Simulation summary

At the r²SCAN level, Li7N2Cl (R-3m) shows a formation energy per atom of -0.8 eV/atom. At the r2SCAN+D4 level, Hg3O2I (C2/m) shows a formation energy per atom of -0.3 eV/atom. At the r2SCAN+U level, Rb2MgCrF6 (P4/mmm) shows a computed electronic band gap of 1.8 eV. According to r²SCAN, TiNb2Ni9 (Pmmn) has a volume per atom of 12 Å³/atom. According to r2SCAN, of the electrons alone, GaGeBr5 (P-1) has a refr. index of 1.947 and a birefringence magnitude of 0.125. According to GGA-PBE, YOsBe (P4/nmm) (NSP calculation) has a crystal density of 8.78 g/cm3, a cohesive energy (E_coh) of 5.62 eV/atom and a DOS(EF) of 0.57 per eV per atom. According to HSE, NaCuSe (F-43m) has a computed minimum direct band gap of 1.18 eV, a crystal density of 4.86 g/cm3 and an E_compound − E_competing phases of 181 meV atom⁻¹. At the r²SCAN level, OsAsSe (P21/c) shows a computed electronic band gap of 1.1 eV.